Calculations on the (011) surface of W2NiRh2Ir3 (space group Amm2) (no spin) with r2SCAN yield a surface energy of 2.8 J/m2.

Calculations on the (11-20) surface of ThW6S8 (space group R-3) with r2SCAN yield a surface energy of 0.7 J/m2.

Calculations on the (101) surface of Nb6O (space group Fddd) with PBEsol yield a surface energy of 2.5 J/m2.

With r2SCAN, we obtain for the (0001) surface of SrNi7Al8 (space group P63/mmc) (no spin) a surface energy of 1.0 J/m2.

Calculations on the (113) surface of K2As3 (space group Fddd) with r2SCAN yield a surface energy of 0.2 J/m2.

Calculations on a (0 1 0)-oriented wurtz-stannite Ag2CdSiS4 surface with r2SCAN yield a surface energy of 0.2 J/m2.

Calculations on a (1 1 0)-oriented Te2SO7 surface (space group Pmn21, orthorhombic) with r²SCAN+D4 yield a surface energy of 0.5 J/m2.

With r2SCAN, we obtain for a (3 -1 1)-oriented In14AlSb3As12 surface (space group P1, triclinic) a surface energy of 0.6 J/m2.

Calculations on a (10-17)-oriented ScNi3Cu2 surface (space group R3m, rhombohedral) (no spin) with r2SCAN yield a surface energy of 2.1 J/m2.

Calculations on the (100) surface of Nd4Cu3Sb8 (space group P-42m) with r2SCAN yield a surface energy of 0.8 J/m2.

Calculations on a (1 1 1)-oriented Be2Ga2Al4O11 surface (space group C2/c, monoclinic) with r2SCAN yield a surface energy of 1.8 J/m2.

Calculations on a (3 0 1)-oriented lutetium cobaltite perovskite surface (no spin) with r2SCAN (remark: may be polar) yield a surface energy of 2.0 J/m2.